First-principles data

formula  symmetry  theory  remark  mixing energy relative to MgYCu4 and MgYCo4 in the F-43m structure [meV/atom]
MgYCo2Cu2  Imm2  LAK  doubtful: it includes the strain energy of another functional's geometry  69.86
MgYCoCu3  R3m, rhombohedral  LAK  doubtful: it includes the strain energy of another functional's geometry  137.5